Formula	System	Theory	Remark	Result
α-cristobalite SiO2(101) with 4.9 NH2 per nm²	reaction N-H* + GaMe3 → N-GaMe2* + CH4 (first ligand exchange), 1.63 nm² cell	transition-state theory on HSE06-D3(BJ)//r2SCAN+rVV10 with a CCSD(T) cluster correction	r2SCAN+rVV10 missed its lab check on barriers; the surface is metastable, as it has a lower form	log10(k/s⁻¹) from the adsorbed state at 400 °C 1.3
F-terminated amorphous HfO$_{2}$ (6.7 F nm⁻²)	intact adsorbed MoF6, θ = 0.84 nm⁻²	r2SCAN on r2SCAN+rVV10 geometries	one small patch, and a learned potential made the glass; the surface is metastable, as it has a lower form; a bond of the surface opens	E$_{vac}$(with adsorbate) − E$_{vac}$(without adsorbate) 0.85 eV
bare W(110) surface	C atom (bonded to H and 2 C, and to 2 W of the surface; C-C 1.44 to 1.46 Å, C-surface W 2.54 to 2.62 Å) of intact adsorbed benzotriazole, θ = 0.88 nm⁻²	r2SCAN ΔSCF on r2SCAN+rVV10 geometries	not checked against measurements	core-level C 1s binding-energy shift (relative to C bonded to H and 2 C in gaseous benzotriazole, 1.38 and 1.41 Å from its heavy neighbours, after adding the adsorbate-free surface's work function) -1.12 eV; initial-state part of the C 1s shift (relative to C bonded to H and 2 C in gaseous benzotriazole, 1.38 and 1.41 Å from its heavy neighbours, after adding the adsorbate-free surface's work function) 1.68 eV; final-state (screening) part of the C 1s shift (relative to C bonded to H and 2 C in gaseous benzotriazole, 1.38 and 1.41 Å from its heavy neighbours, after adding the adsorbate-free surface's work function) -2.80 eV
RuO$_{4}$ adsorbed on NH-precovered Ru(10-15) with 8.9 NH per nm²	1.35 nm² of surface per periodic cell	rev-vdW-DF2	this method missed its lab check on clean surfaces; the layer rearranges into a higher form than its reference, and a lower one may exist; it may split as it lands	weakening of adsorption relative to the clean surface (positive if weaker) 2.11 eV